Calculated properties

Task: estimate the r²SCAN on HSE06 geometries result for a pair made of yttrium substituting for aluminum and magnesium substituting for aluminum (YAl–MgAl) in wurtzite AlN (charge +1, spin 1, about C1 symmetry, nucleus: Al with 4 N at 1.85 to 1.91 Å, 1.91 Å from the atom with the most spin).
Answer: quadrupole coupling eQVzz/h of ²⁷Al 6.14 MHz and net spin on the atom (in its Voronoi cell) -0.004 electrons

Q: What does r²SCAN on HSE06 geometries give for cobalt at an interstitial site (Co_i) in alpha-Al2O3 (R-3c) (charge 0, spin 1/2, about C1 symmetry, nucleus: Al with 5 O at 1.83 to 1.99 Å, 2.38 Å from the atom with the most spin) (remark: this charge is never the stable one)?
A: The quadrupole coupling eQVzz/h of ²⁷Al is 4.96 MHz and the net spin on the atom (in its Voronoi cell) is -0.018 electrons.